Calculated properties

crystal; case; method; remark; result
α-quartz SiO2(10-10) with 7.6 vicinal silanols per nm²; etch step (*O)3Si(OH) + HF(g) + H2O(g) → (*O)2SiF(OH) + *OH + H2O(g) (HF breaking the Si-O back bond, with H2O as the proton's relay), A_cell = 1.31 nm²; HSE06-D3(BJ)//r2SCAN+rVV10 with a CCSD(T) cluster correction; not checked against measurements; "co-adsorption energy of both molecules before reaction (negative if bound) -1.19 eV; reaction energy (from the separated reactants to the separated products) 0.35 eV; reaction energy (from the separated reactants to the adsorbed products, before desorption) -0.06 eV"
β-Si3N4(0001) slab covered with 6.0 Cl/nm² and 6.0 NH/nm²; etch step (*N)2(*NH)SiCl + HCl(g) + H2O(g) → (*N)2SiCl2···*NH2 + H2O(g) (HCl adding across the Si-N back bond (to *NH), with H2O as the proton's relay), A_cell = 1.50 nm²; rev-vdW-DF2//r2SCAN+rVV10; not checked against measurements; "co-adsorption energy of both molecules before reaction (negative if bound) -0.56 eV; reaction energy (from the separated reactants to the separated products) 1.65 eV"